Calculated properties

- bare Ru(0001) surface, dicarbonyl(cyclopentadienyl)cobalt adsorbed on a full inhibitor layer of butanethiol (bound by BuSH → C4H9S* + ½ H2; 5.7 per nm²), supercell area of 1.57 nm²: r²SCAN+rVV10 shortest distance from the molecule's Co to an inhibitor's H 2.93 Å, height of the precursor's Co above the undisturbed layer's top heavy atom 2.8 Å, net Bader charge of the adsorbed molecule 0.00 e
- the gas-phase reaction AlMe2(OEt) → AlMe(OEt) + Me: ωB97M(2)//PBE0-D3(BJ) (remark: not checked against measurements) bond dissociation enthalpy at 298 K 350.3 kJ/mol
- amorphous InGaZnO4, O atom (bonded to 2 In and 2 Zn; 3.79 Å from the defect) at interstitial H (charge -1; as H on metal; nearest metals Zn at 1.7 Å, In at 1.8 Å, Zn at 2.8 Å, In at 2.8 Å and Ga at 2.9 Å): HSE06 on r²SCAN geometries (remark: such values missed their lab check; a learned potential made the glass; usually not the lowest form at this charge) quadrupole coupling C_Q of ¹⁷O 3.90 MHz
- cyclo[C(CCH2)CHCHCHCH] adsorbed on Ru/Si-terminated CsCl-type RuSi(110): rev-vdW-DF2 shortest bond from adsorbate C to surface Ru 2.20 Å, shortest bond from adsorbate C to surface Si 1.90 Å, longest C-C bond length within the adsorbate 1.51 Å